Q: What does DFT (r2SCAN) give for Al2Mg5 [#12]?
A: The interband ε2 (0.5 eV) is 152, the interband ε2 (0.75 eV) is 80, the interband ε2 (1 eV) is 58, the interband ε2 (1.25 eV) is 43, the interband ε2 (1.5 eV) is 42 and the interband ε2 (2 eV) is 16.

Q: What does DFT (r2SCAN) give for PtNi4La2Sb3 [#115]?
A: The interband ε2 (3 eV) is 9.0 and the interband ε2 (5 eV) is 8.9.

Task: estimate the DFT (r2SCAN) result for La2Ir3AuGe4 [P-4m2].
Answer: interband ε2 (3 eV) 11 and interband ε2 (5 eV) 9.5

Q: What does DFT (r2SCAN) give for BaAgAu2 [R-3m]?
A: The interband ε2 (0.5 eV) is 7.6, the interband ε2 (0.75 eV) is 14, the interband ε2 (1 eV) is 28, the interband ε2 (1.25 eV) is 27, the interband ε2 (1.5 eV) is 23 and the interband ε2 (2 eV) is 12.

Task: estimate the DFT (r2SCAN) result for Zn3IrNi2 [#164].
Answer: interband ε2 (3 eV) 9.8 and interband ε2 (5 eV) 10

Q: What does DFT (r2SCAN) give for VAu2 [Immm]?
A: The interband ε2 (3 eV) is 19 and the interband ε2 (5 eV) is 9.6.

Task: estimate the DFT (r2SCAN) result for Ni3La3Si7 [#38].
Answer: interband ε2 (3 eV) 14 and interband ε2 (5 eV) 11

Task: estimate the DFT (r2SCAN) result for In8Ca [#139].
Answer: interband ε2 (0.5 eV) 202, interband ε2 (0.75 eV) 121, interband ε2 (1 eV) 93, interband ε2 (1.25 eV) 74, interband ε2 (1.5 eV) 51 and interband ε2 (2 eV) 22

Q: What does DFT (r2SCAN) give for Ta3Se4 [#176]?
A: The interband ε2 (0.5 eV) is 6.7, the interband ε2 (0.75 eV) is 4.5, the interband ε2 (1 eV) is 4.0, the interband ε2 (1.25 eV) is 5.7, the interband ε2 (1.5 eV) is 7.6 and the interband ε2 (2 eV) is 13.

Task: estimate the DFT (r2SCAN) result for Zn3Ir [#194].
Answer: interband ε2 (3 eV) 9.0 and interband ε2 (5 eV) 7.9

Q: What does DFT (r2SCAN) give for PtRhNiHf [#47]?
A: The interband ε2 (0.5 eV) is 13, the interband ε2 (0.75 eV) is 20, the interband ε2 (1 eV) is 22, the interband ε2 (1.25 eV) is 23, the interband ε2 (1.5 eV) is 18 and the interband ε2 (2 eV) is 24.

Q: What does DFT (r2SCAN) give for Co6TiP4 [#187]?
A: The interband ε2 (3 eV) is 16 and the interband ε2 (5 eV) is 9.2.

Q: What does DFT (r2SCAN) give for NdPtSn [P-62m]?
A: The interband ε2 (3 eV) is 19 and the interband ε2 (5 eV) is 9.2.

Q: What does DFT (r2SCAN) give for Pt3RuLa2Ge4 [#115]?
A: The interband ε2 (3 eV) is 10 and the interband ε2 (5 eV) is 8.5.

Q: What does DFT (r2SCAN) give for SrIn6Sn5 [Immm]?
A: The interband ε2 (0.5 eV) is 171, the interband ε2 (0.75 eV) is 105, the interband ε2 (1 eV) is 75, the interband ε2 (1.25 eV) is 55, the interband ε2 (1.5 eV) is 45 and the interband ε2 (2 eV) is 31.

Task: estimate the DFT (r2SCAN) result for GaRh3Ti2 [#164].
Answer: interband ε2 (3 eV) 21 and interband ε2 (5 eV) 12

Task: estimate the DFT (r2SCAN) result for Pt2Ni2La3Ge4 [#71].
Answer: interband ε2 (0.5 eV) 53, interband ε2 (0.75 eV) 39, interband ε2 (1 eV) 29, interband ε2 (1.25 eV) 22, interband ε2 (1.5 eV) 14 and interband ε2 (2 eV) 11

Q: What does DFT (r2SCAN) give for LaCuIn5 [P4/mmm]?
A: The interband ε2 (0.5 eV) is 108, the interband ε2 (0.75 eV) is 67, the interband ε2 (1 eV) is 33, the interband ε2 (1.25 eV) is 34, the interband ε2 (1.5 eV) is 33 and the interband ε2 (2 eV) is 22.

Q: What does DFT (r2SCAN) give for NiLaSi [#14]?
A: The interband ε2 (3 eV) is 12 and the interband ε2 (5 eV) is 8.7.

Task: estimate the r2SCAN+rVV10 result for Ac4AuS7 [C2/m].
Answer: interband ε2 (0.5 eV) 0.00, interband ε2 (0.75 eV) 0.00, interband ε2 (1 eV) 0.00, interband ε2 (1.25 eV) 0.00, interband ε2 (1.5 eV) 0.09 and interband ε2 (2 eV) 0.43

Q: What does DFT (r2SCAN) give for PtMg [#221]?
A: The interband ε2 (3 eV) is 6.7 and the interband ε2 (5 eV) is 4.9.

Task: estimate the DFT (r2SCAN) result for ZnRh2Si [#123].
Answer: interband ε2 (0.5 eV) 15, interband ε2 (0.75 eV) 19, interband ε2 (1 eV) 19, interband ε2 (1.25 eV) 21, interband ε2 (1.5 eV) 19 and interband ε2 (2 eV) 14

Q: What does DFT (r2SCAN) give for Ag4Au4Sb [I4/mmm]?
A: The interband ε2 (3 eV) is 6.8 and the interband ε2 (5 eV) is 4.6.

Q: What does r2SCAN+rVV10 give for TaSnTe2 [#194]?
A: The interband ε2 (0.5 eV) is 48, the interband ε2 (0.75 eV) is 21, the interband ε2 (1 eV) is 13, the interband ε2 (1.25 eV) is 8.5, the interband ε2 (1.5 eV) is 10 and the interband ε2 (2 eV) is 14.